Simulation summary

optB88-vdW//rev-vdW-DF2 predicts that SiH3SiHSiH3 adsorbed on Si-terminated TiSi(210) (axes b < c < a) (remark: the same calculation in rev-vdW-DF2 missed its lab check; an adsorbate has partly split) has a formation energy relative to SiH₄(g) and H₂(g) of -2.10 eV.